Calculated properties

Within r²SCAN+rVV10, Y2Te3 (yttrium telluride) [Fddd] (remark: another defect is cheaper) is found to have a formation energy of the most stable exchange antisite pair of 6.21 eV.

Within DFT (r2SCAN), B20 FeGe [P213] is found to have a formation energy of the most stable exchange antisite pair of 2.01 eV.

Within DFT (r2SCAN), Sr2AgGe3 (strontium silver germanide) [Fmmm] is found to have a formation energy of the most stable exchange antisite pair of 0.82 eV.

NiGe (nickel germanide) [P4/nmm] was studied in DFT (r2SCAN), where its formation energy of the most stable exchange antisite pair equals 1.47 eV.

Within r²SCAN+rVV10, CsPrZnSe3 [Cmcm] is found to have a formation energy of the most stable exchange antisite pair of 2.11 eV.

Ba2Mg3Si4 (barium magnesium silicide) [C2/m] was studied in DFT (r2SCAN), where its formation energy of the most stable exchange antisite pair equals 1.58 eV.

Within DFT (r2SCAN), FeSi-type OsSi is found to have a formation energy of the most stable exchange antisite pair of 1.91 eV.

Cu3GaSe4 (copper gallium selenide) [I-42m] was studied in DFT (r2SCAN), where its formation energy of the most stable exchange antisite pair equals 0.13 eV.

NaInTe2 (sodium indium telluride) [I4/mcm] was studied in DFT (r2SCAN), where its formation energy of the most stable exchange antisite pair equals 1.85 eV.

Within DFT (r2SCAN), La2Cu9In3 intermetallic [Pnnm] is found to have a formation energy of the most stable exchange antisite pair of -0.04 eV.

tetragonal V5Si3 was studied in DFT (r2SCAN), where its formation energy of the most stable exchange antisite pair equals 2.71 eV.

Within DFT (r2SCAN), Cu2CdGeTe3S [Cm] is found to have a formation energy of the most stable exchange antisite pair of 0.27 eV.